DFT results

| Crystal | Symmetry | Method | Calculated band gap E_g [eV] |
|---|---|---|---|
| GaNbO₄ (gallium orthoniobate) | I4₁md | HSE06 | 3.45 |
| Bi₂CsF₇ | Cmmm | r²SCAN0 | 5.90 |